Calculated properties

We ran DFT-HSE06 on an O atom (bonded to 2 Si at 1.65 Å with an angle of 134°; 1.5 Å from the defect's centre; 0.9 Å into the amorphous SiO2 from the interface at the Si face (0001) of 4H-SiC) at an O vacancy with added H (charge 0; spin moment 1 μB; 1.6 Å into the amorphous SiO2 from the interface at the Si face (0001) of 4H-SiC) in a stack of nitrided SiO2 film on the polar 4H-SiC surfaces (remark: one small model of the interface; a lower structure may be missing) and found that its ground-state O partial charge from intrinsic atomic orbitals is -0.90 e. When an O atom (bonded to 2 Ge at 1.77 to 1.83 Å with an angle of 134°; 2.8 Å from the defect's centre; 4.8 Å into the amorphous GeO2 from the interface) at an O vacancy (charge 0; 3.5 Å into the amorphous GeO2 from the interface) in a stack of GeO2 on Ge(001) is calculated with DFT-HSE06 (remark: one small model of the interface), the ground-state O partial charge from intrinsic atomic orbitals is -0.81 e. When an O atom (bonded to 1 Si at 1.57 Å and 1 Hf at 2.10 Å with an angle of 139°; 2.6 Å from the defect's centre; 1.8 Å into the amorphous SiO2 from the SiO2/HfO2 interface nearest the channel's lower face) at interstitial H (charge -1; 2.0 Å into the amorphous SiO2 from the Si0.75Ge0.25/SiO2 interface at the channel's lower face) in a stack of HfO2/SiO2/Si0.75Ge0.25(001) (channel strained to Si) is calculated with DFT-HSE06 (remark: one small model of the interface; the alloy is an ordered stand-in; atoms move off their sites), the ground-state O partial charge from intrinsic atomic orbitals is -0.90 e. We ran DFT-HSE06 on an O atom (bonded to 4 Hf at 2.05 to 2.37 Å; 2.3 Å from the defect's centre; 2.4 Å into the amorphous HfO2 from the interface) at interstitial H (charge -1; 3.5 Å into the amorphous HfO2 from the interface) in a stack of amorphous HfO2 on amorphous Al2O3 (remark: one small model of the interface; includes a wider rearrangement of the stack) and found that its ground-state O partial charge from intrinsic atomic orbitals is -0.78 e. We ran DFT-HSE06 on an O atom (bonded to 3 Ga at 1.96 to 2.03 Å; 0.1 Å from the defect's centre; 1.3 Å into the GaN from the interface at the Ga face (0001) of GaN) at an N vacancy (charge +1; 1.3 Å into the GaN from the interface at the Ga face (0001) of GaN) in a stack of SiO2/GaN structure with polar interfaces (remark: one small model of the interface; atoms move off their sites) and found that its ground-state O partial charge from intrinsic atomic orbitals is -0.72 e. When an O atom (bonded to 3 Al at 1.70 to 1.87 Å; 2.5 Å from the defect's centre; 3.1 Å into the amorphous Al2O3 from the interface) at an O vacancy (charge 0; 3.5 Å into the amorphous Al2O3 from the interface) in a stack of Al2O3/Ge(001) interface is calculated with DFT-HSE06 (remark: one small model of the interface), the ground-state O partial charge from intrinsic atomic orbitals is -0.91 e. When an O atom (bonded to 3 Al at 1.81 to 1.96 Å; 4.8 Å from the defect's centre; 4.0 Å into the amorphous Al2O3 from the interface at the C face (000-1) of 4H-SiC) at an O vacancy (charge 0; 1.8 Å into the amorphous Al2O3 from the interface at the C face (000-1) of 4H-SiC) in a stack of Al2O3 on (0001)-oriented SiC (4H polytype) is calculated with DFT-HSE06 (remark: one small model of the interface), the ground-state O partial charge from intrinsic atomic orbitals is -0.87 e. We ran DFT-HSE06 on an O atom (bonded to 3 Al at 1.82 to 2.15 Å; 4.8 Å from the defect's centre; 6.5 Å into the amorphous Al2O3 from the interface) at an O vacancy (charge 0; 3.8 Å into the amorphous Al2O3 from the interface) in a stack of Al2O3/Si(001) interface (remark: one small model of the interface; includes a wider rearrangement of the stack) and found that its ground-state O partial charge from intrinsic atomic orbitals is -0.86 e. We ran DFT-HSE06 on an added O atom (bonded to 1 Si at 1.60 Å and 1 Hf at 2.08 Å with an angle of 162°; 0.6 Å into the amorphous HfO2 from the interface) at a Si dangling bond (backed by three Si) with added O (charge -1; 0.1 Å into the amorphous HfO2 from the interface) in a stack of HfO2/Si(001) interface (remark: one small model of the interface) and found that its ground-state O partial charge from intrinsic atomic orbitals is -0.87 e.